DFT results

Within LDA, GaAlSb2 (space group P3m1) (+1.5% uniaxial strain along [1-100], other dimensions held) is found to have an energy relative to the unstrained cell of 1.898 meV/atom and a uniaxial stress, positive in tension of 1.473 GPa.
Within MACE-MPA-0 (machine-learned potential), monoclinic Lu2La2N3F3 (space group No. 6) (biaxially strained by +2% in the (001) plane, cell otherwise fixed) is found to have an energy relative to the unstrained cell of 6.666 meV/atom and a mean in-plane stress, positive in tension of 3.103 GPa.
Within PBE, SiO2 (space group P6222) (+0.8% biaxial strain in the (10-10) plane) is found to have an energy relative to the unstrained cell of 1.069 meV/atom and a mean in-plane stress, positive in tension of 1.670 GPa.
Within PET-OMat-S (machine-learned potential), orthorhombic Mo2W5 (space group No. 69) ((001)-plane biaxial strain: -1.5%) is found to have an energy relative to the unstrained cell of 11.35 meV/atom and a mean in-plane stress, positive in tension of -7.821 GPa.
tetragonal In6La (space group No. 125) (-1.5% uniaxial strain parallel to [100]) was studied in PET-OMat-S (machine-learned potential), where its energy relative to the unstrained cell equals 1.182 meV/atom and its uniaxial stress, positive in tension equals -0.889 GPa.
FeB4 (space group Pnnm) (-0.8% biaxial strain in the (100) plane) was studied in PET-MAD-S 1.6 (machine-learned potential), where its energy relative to the unstrained cell equals 1.691 meV/atom and its mean in-plane stress, positive in tension equals -4.914 GPa.
Within PBEsol, In6AlP5As2 (space group R3m) (+1.5% biaxial strain in the (0001) plane) is found to have an energy relative to the unstrained cell of 4.433 meV/atom and a mean in-plane stress, positive in tension of 1.942 GPa.
Within PBE, rhombohedral GaIn3P4 (space group No. 160) (uniaxial ε_[0001] = +2%, ε_⊥ = 0) is found to have an energy relative to the unstrained cell of 3.623 meV/atom and a uniaxial stress, positive in tension of 2.378 GPa.
GaAl3P3As (space group R3m) (+1.2% uniaxial strain along [0001]) was studied in MACE-MPA-0 (machine-learned potential), where its energy relative to the unstrained cell equals 1.391 meV/atom and its uniaxial stress, positive in tension equals 1.732 GPa.
Within CHGNet 0.3.0 (machine-learned potential), GeHf2O6 (space group C222) (-2% biaxial strain in the (100) plane) is found to have an energy relative to the unstrained cell of 2.831 meV/atom and a mean in-plane stress, positive in tension of -0.927 GPa.
WS2 (space group P63/mmc) (+2% uniaxial strain along [11-20]) was studied in GFN1-xTB (tight binding), where its energy relative to the unstrained cell equals 3.901 meV/atom and its uniaxial stress, positive in tension equals 3.589 GPa.
Within vdW-DF, orthorhombic SiGe (space group No. 25) (biaxially strained by +2.4% in the (001) plane, cell otherwise fixed) is found to have an energy relative to the unstrained cell of 12.14 meV/atom and a mean in-plane stress, positive in tension of 3.302 GPa.
η-Sn4Au (space group No. 68) (biaxially strained by -2.25% in the (001) plane, cell otherwise fixed) was studied in PBEsol (remark: doubtful), where its energy relative to the unstrained cell equals 13.23 meV/atom.
tetragonal Ti2CO2 (space group No. 119) (uniaxial ε_[100] = +3%, ε_⊥ = 0) was studied in PET-MAD-S 1.6 (machine-learned potential), where its energy relative to the unstrained cell equals 7.375 meV/atom and its uniaxial stress, positive in tension equals 5.903 GPa.
orthorhombic ZnCd4Te5 (space group No. 44) ((001)-plane biaxial strain: -2%) was studied in vdW-DF-C09, where its energy relative to the unstrained cell equals 3.398 meV/atom and its mean in-plane stress, positive in tension equals -0.840 GPa.
Within PET-OMAD-S (machine-learned potential), hexagonal Cd5Pd5Sr2 (space group No. 187) (biaxially strained by +2.4% in the (0001) plane, cell otherwise fixed) is found to have an energy relative to the unstrained cell of 11.71 meV/atom and a mean in-plane stress, positive in tension of 3.531 GPa.
Within PBE, GaAlN2O8 (space group C2) (-1.6% biaxial strain in the (001) plane) is found to have an energy relative to the unstrained cell of 1.832 meV/atom and a mean in-plane stress, positive in tension of -1.279 GPa.
Within PBEsol, wurtzite CdSe (space group P63mc) (+1% uniaxial strain along [0001]) is found to have an energy relative to the unstrained cell of 0.409 meV/atom and a uniaxial stress, positive in tension of 0.590 GPa.
trigonal ZrHf2Se6 (space group No. 164) ((0001)-plane biaxial strain: +1.2%) was studied in PET-OMat-S+D3(BJ) (machine-learned potential), where its energy relative to the unstrained cell equals 2.982 meV/atom and its mean in-plane stress, positive in tension equals 1.596 GPa.
Within MACE-MPA-0 (machine-learned potential), hexagonal NbGaC2 (space group No. 186) (biaxially strained by +3% in the (11-20) plane, cell otherwise fixed) (remark: doubtful: it relaxed to a cell whose proportions differ from the given one's by over 8%) is found to have an energy relative to the unstrained cell of 23.43 meV/atom and a mean in-plane stress, positive in tension of 9.263 GPa.
Within SevenNet-0 (machine-learned potential), B20 iron monosilicide (-4.5% uniaxial strain parallel to [111]) is found to have an energy relative to the unstrained cell of 13.38 meV/atom and a uniaxial stress, positive in tension of -8.659 GPa.
Within PET-OMat-S+D3(BJ) (machine-learned potential), rhombohedral Al2NP (space group No. 160) ((0001)-plane biaxial strain: -1.2%) is found to have an energy relative to the unstrained cell of 3.006 meV/atom and a mean in-plane stress, positive in tension of -2.680 GPa.
orthorhombic Pb2MgS2Se (space group No. 44) (biaxially strained by -4.5% in the (001) plane, cell otherwise fixed) was studied in PET-OMat-S (machine-learned potential), where its energy relative to the unstrained cell equals 41.99 meV/atom and its mean in-plane stress, positive in tension equals -6.583 GPa.
rutile TiO2 (space group P42/mnm) (+0.75% uniaxial strain along [001]) was studied in PBEsol, where its energy relative to the unstrained cell equals 0.713 meV/atom and its uniaxial stress, positive in tension equals 2.849 GPa.